Simulation summary

VHf4TaC6 (space group P1), neutral V-on-Hf antisite (site 3 of 4), 36-atom cell by mBEEF → density of states N(E) averaged over approximately EF ± 0.4 eV 0.326 states/eV per atom
tetragonal BaCoSi (barium cobalt silicide) (space group #129) by DFT (r2SCAN) → heat of formation -0.42 eV/atom